Sr2Cd4AlInSi2 (space group C2) was studied in PBEsol, where its elastic Debye temperature equals 278.1 K. Hf3ZrTi2Au3Cu3 (space group Cmm2) (+2.4% uniaxial strain along [001], other dimensions held) was studied in HSE06, where its density of states within about 0.4 eV of the Fermi level equals 0.438 states/eV per atom, its energy relative to the unstrained cell equals 6.106 meV/atom and its uniaxial stress, positive in tension equals 4.484 GPa. ordered Mg0.5Cd0.5Se (space group R3m) (-3.6% uniaxial strain along [0001]) was studied in HSE06, where its calculated band gap equals 2.30 eV. Within HSE06, BaZrP2O8 (space group P-3m1) is found to have a volume of 15.3 Å³/atom.